Calculations on Im-3m V(110) with a Pm-3m VTc(110) overlayer with r2SCAN+rVV10 yield a work of separation of 6.87 J/m², a shortest nearest-neighbour distance across the interface of 2.56 Å and a CPD of -0.0831 eV. With r2SCAN+rVV10, we obtain for R-3c Al2O3(01-12) with a Fm-3m Au(111) overlayer (remark: this method failed a lab check: work of separation) a work of separation of 0.884 J/m². Calculations on I4/mmm Ba4As2O(001) on Immm LiC(011) with r2SCAN+rVV10 yield a work of separation of 0.549 J/m², a shortest nearest-neighbour distance across the interface of 2.50 Å and an interfacial dipole of 0.0662 eV. Calculations on C2/m Hf2Te(001) on Fm-3m Al(110) with r2SCAN+rVV10 yield a work of separation of 1.11 J/m², a shortest nearest-neighbour distance across the interface of 2.70 Å and a CPD of -0.649 eV. Calculations on Fddd TiSi2(010) on P63/mmc SrCuAs(0001) with r2SCAN+rVV10 (remark: this method failed a lab check: work of separation) yield a work of separation of 1.10 J/m². Calculations on P21/c Mg3P2O8(011) on P42/nmc ZrO2(100) with r2SCAN+rVV10 yield a work of separation of 1.07 J/m², a shortest nearest-neighbour distance across the interface of 1.96 Å and an interfacial dipole of 1.77 eV. Calculations on Pnma NiSi(001) with a P6/mmm YSi2(10-11) overlayer with r2SCAN+rVV10 yield a work of separation of 2.20 J/m², a shortest nearest-neighbour distance across the interface of 2.32 Å and a CPD of -0.530 eV. With r2SCAN+rVV10 with HSE06 band edges, we obtain for Tl(0001) on Al2O3(100) (β-gallia structure) a φBn of 2.02 eV.